## gaseous triplet CuH(GeH3)Cl
ωB97X-D3(BJ) results
remark: a species has a lower, rearranged form; a species is a high-lying triplet, not what would really form
molecular dipole moment: 3.65 D

## surface reaction CH2CH_ads → CH2C_ads + H_ads on Ti5Si3(0001), Si/Ti termination
harmonic transition-state theory on RPBE//rev-vdW-DF2 results
remark: the program warned about an electronic state
log10 of the rate constant of the forward reaction in s⁻¹ at 200 °C: 7.0
log10 of the rate constant of the forward reaction in s⁻¹ at 300 °C: 8.1
log10 of the rate constant of the forward reaction in s⁻¹ at 400 °C: 8.9

## bixbyite indium oxide, O–Ti defect pair (O_i–Ti_In), charge +2, spin 1/2, on the In site with 6 O at a mean 2.19 Å, about C1 symmetry, nucleus: Ti with 7 O at 1.91 to 2.13 Å, part of the defect, 2.13 Å from the atom with the most spin
PBEsol on HSE06 geometries results
site spin magnetisation (Voronoi-cell integration): -0.018 electrons

## amorphous In-Ga-Zn oxide (In:Ga:Zn = 1:3:6), Ga atom (neighbours O at 1.79, 1.83, 1.89 and 1.93 Å; nearest metal Zn at 3.16 Å; 2.5 Å from the defect) at interstitial H (charge +1; as a hydroxyl; nearest metals Ga at 2.5 Å, Zn at 2.6 Å, In at 3.0 Å, Zn at 3.0 Å and Zn at 3.1 Å)
r2SCAN results
remark: not checked against measurements; a learned potential made the glass; without the cell's charged background, about 0.2 eV higher per unit of positive charge; with the core hole its sign may differ
initial-state Ga 1s core-level shift (CLS) from the mean Ga binding energy in the defect-free film: 0.37 eV
change in the atom's initial-state Ga 1s binding energy on introducing the defect: 0.48 eV

## 4H-silicon carbide, Ti–Be defect pair (Ti_Si–Be_Si), 4H polytype, charge -1, spin 1/2, on the hexagonal site of Si and the quasi-cubic site of Si, about C1 symmetry, nucleus: Si with 4 C at 1.86 to 1.90 Å, 1.86 Å from the atom with the most spin, the 3rd highest in isotropic coupling's size of 3 such
HSE06 results
remark: the isotropic part lacks core polarization
isotropic hyperfine constant a(²⁹Si): 24.4 MHz
anisotropic ²⁹Si hyperfine constant b (A∥ = a + 2b): 0.66 MHz

## the aqueous cleavage of the Si-Si bond of Si(OH)3-SiH2SiH3 (a cluster model of silicon) by HF2⁻, 3 further explicit waters, etchant at 1 mol/L, associative path
ωB97M-V/SMD//B3LYP-D4 results
remark: this method missed its lab check
Gibbs free energy of the reactant complex relative to the separated reactants at 25 °C: 8.7 kJ mol⁻¹
free energy of the Si–F bond-forming transition state TS1 relative to the isolated reactants at 25 °C: 51.3 kJ mol⁻¹
Gibbs free energy of the intermediate (adduct) relative to the separated reactants at 25 °C: 24.6 kJ mol⁻¹
ΔG(separated reactants → TS2) at 25 °C (H transfer with Si–Si bond breaking): 44.0 kJ mol⁻¹
Gibbs energy ΔG of the post-reactive complex relative to the reactants at infinite separation (25 °C): -110.3 kJ mol⁻¹

## monolayer MoS2, with one top S in 16 missing, etch step CF3I(g) → I and CF3, at the surface (CF3I breaking its C-I bond), 1.40 nm² cell
RPBE//r2SCAN+rVV10 results
remark: not checked against measurements
adsorption energy ΔE_ads of the unreacted species (more negative = more strongly bound): 0.20 eV
relative energy of the product (separated reactants = 0): 1.10 eV

## fluorinated anatase TiO2(101), with 10.3 F per nm², reaction Ti* + 4 F* + 2 Ga(NMe2)3(g) → Ti vacancy + TiF2(NMe2)2(g) + 2 GaF(NMe2)2(g) at a top Ti atom (originally bonded to 4 O and 2 F), lateral cell area of 1.16 nm²
r2SCAN+rVV10 results
remark: this method missed its lab check on which materials etch
total reaction energy per atom removed: 3.91 eV

## an extra Co atom in amorphous La2Hf2O7, charge -1, Fermi level at mid-gap, mean over cells' lowest sites
PBEsol on r2SCAN geometries results
remark: not checked against measurements; a learned potential made the glass
solution energy relative to bulk Co: 3.10 eV
incorporation energy relative to an isolated Co atom: -2.72 eV

## Cu2O in Pn-3m, Cl on O's site next to a vacancy of O, in its lowest form at each charge
HSEsol results
remark: not checked against measurements
relaxation volume in charge state -1 with the Fermi level at the valence band maximum: -11.9 Å^3
defect relaxation volume in charge state -1 at E_F = E_CBM: -15.5 Å^3
min. slope of formation energy vs. (001) biaxial tensile strain across orientational variants of the defect, q = -1, E_F = VBM: 11 meV/%
max. slope of formation energy vs. (001) biaxial tensile strain across orientational variants of the defect, q = -1, E_F = VBM: 51 meV/%
dE_f/dε for uniaxial stress ∥ [110] (ε > 0 in tension, q = -1, E_F = E_VBM, min. over orientations): -45 meV/%
upper limit over orientations of the formation energy vs. tensile strain slope, uniaxial stress along [110], charge -1, Fermi energy at the valence band edge: 77 meV/%

## Si-O scission of Si(CF3)(OH)2-OSiH3 by H2O aided by H3PO4 in water, modelling a low-k film or a silane-derived monolayer, microsolvated by 3 extra waters, 1 mol/L etchant, associative route
PBE0-D3(BJ)/SMD//B3LYP-D4 results
remark: this method missed its lab check
ΔG(separated reactants → adduct IM3) at 25 °C: 49.4 kJ mol⁻¹
Gibbs free energy of the fourth transition state (Si-O bond cleavage) relative to the separated reactants at 25 °C: 50.1 kJ mol⁻¹
Gibbs energy ΔG of the post-reactive complex relative to the reactants at infinite separation (25 °C): 20.3 kJ mol⁻¹

## gaseous SnCl3(OiPr), name: trichloro(isopropoxo)tin
binary-encounter-Bethe (BEB) theory on Hartree-Fock orbitals with an ωB97M-V threshold results
remark: this method missed its lab check
total electron ionization (EI) cross-section maximum: 20.7 Å²